Formula, Case, Theory, Remark, "Core-level Ta 4f7/2 binding energy (from the Fermi level, calibrated to one measured line) [eV]"
distorted form of the adsorbate-free c-TaN(100) surface, "surface Ta atom (bonded to 5 N and H; 0.7 Å below the adsorbate-free surface's top heavy atom) beside intact adsorbed Ta(NMe2)5, coverage 0.65 per nm²", PBEsol ΔSCF on r²SCAN+rVV10 geometries, "its lab check passed, but had no case like this; the thin slab distorts; the surface is metastable, as it has a lower form; partly dissociated, with a bond stretched by over 18%; the slab is probably too thin, so it may be 0.4 eV off; its calibration, in a metal, may not carry over", 23.74